DFT results

At the r2SCAN ΔSCF level, an O atom (neighbours Ga at 1.93 Å (which has 5 O), Zn at 2.00 Å (4 O), Ga at 2.00 Å (5 O), In at 2.32 Å (6 O); 2.28 Å from the defect) at an O vacancy holding one H (charge -1; as H on metal; the missing O was bonded to 1 In, 1 Ga and 2 Zn; nearest metals Zn at 1.6 Å, Zn at 1.9 Å, Ga at 2.2 Å, In at 2.6 Å and Ga at 3.0 Å) in melt-quenched amorphous InGaZnO4 (quench rate 3 K/ps) (remark: not checked against measurements; a learned potential made the glass; metals trap two of the electrons, and in HSE06 such forms are almost never as stable as charge +1; without the cell's charged background, about 0.2 eV higher per unit of positive charge) shows an O 1s chemical shift in binding energy, referenced to the average of all O sites in the defect-free film of 0.23 eV.